the surface reaction MoF₆* + Si* ⟶ MoF₅* + SiF* on the Mo(321) slab was studied in harmonic transition-state theory on optB88-vdW//rev-vdW-DF2 (remark: the same calculation in rev-vdW-DF2 missed its lab check on barriers; only an estimate, as no saddle converged; a reactant or product has no intact minimum), where its log10 of the backward rate constant in s⁻¹ (300 °C, per site at unit coverages) equals -11.8.

Within harmonic transition-state theory on RPBE//rev-vdW-DF2, the reaction CH3OH* → CH2OH* + H* on Rh(111) precovered with 3.0 CH2CHCH2 per nm² (1.01 nm² cell) is found to have a log10 of the backward rate constant in s⁻¹ (300 °C, per site at unit coverages) of 8.5.

Within harmonic transition-state theory on RPBE//rev-vdW-DF2, the reaction Co(Cp)* → Co(cyclo[CCHCHCHCH])* + H* on Co/Si-terminated CoSi(100) precovered with 13.7 Si per nm² (1.17 nm² of surface per periodic cell) (remark: the surface itself rearranges) is found to have a log10 of the backward rate constant in s⁻¹ (300 °C, per site at unit coverages) of -4.3.

Within harmonic transition-state theory on r2SCAN+rVV10//rev-vdW-DF2, the reaction cyclo[CCCHCHCH]* → CCHCHCHC* on Si-terminated TaSi2(10-12) (remark: the same calculation in rev-vdW-DF2 missed its lab check on barriers) is found to have a log10 of the backward rate constant in s⁻¹ (300 °C) of 2.5.

the reaction Ti(CH3)Cl2* → TiCl2* + CH3* on Si-terminated C54-TiSi2(111) was studied in harmonic transition-state theory on r2SCAN+rVV10//rev-vdW-DF2 (remark: the same calculation in rev-vdW-DF2 missed its lab check on barriers), where its log10 of the backward rate constant in s⁻¹ (300 °C, per site at unit coverages) equals 7.7.

Within harmonic transition-state theory on optB88-vdW//rev-vdW-DF2, the reaction O2* → 2 O* on Ru(0001) precovered with 1.9 acac per nm² (1.59 nm² cell, acac: acetylacetonate) (remark: the same calculation in rev-vdW-DF2 missed its lab check on clean surfaces' barriers; no saddle, as the path falls straight to the products) is found to have a log10 of the backward rate constant in s⁻¹ (300 °C, per site at unit coverages) of -15.9.

the reaction Co(CO)* → Co* + CO* on Si-terminated CoSi2(111) precovered with 2.7 Co per nm² (1.12 nm² cell) was studied in harmonic transition-state theory on RPBE//rev-vdW-DF2 (remark: the program warned about an electronic state; only an estimate, as no saddle converged), where its log10 of the backward rate constant in s⁻¹ (300 °C, per site at unit coverages) equals 0.7.

SiHI₃* dissociation to SiHI₂* + I* on Si-terminated RhSi(011), a MnP-type structure indexed with b < a < c was studied in harmonic transition-state theory on rev-vdW-DF2 (remark: this method missed its lab check on barriers; no saddle was found on the path), where its log10 of the backward rate constant in s⁻¹ (300 °C, per site at unit coverages) equals -2.4 and its log10 of the reaction probability per collision from the gas (300 °C) equals 0.0.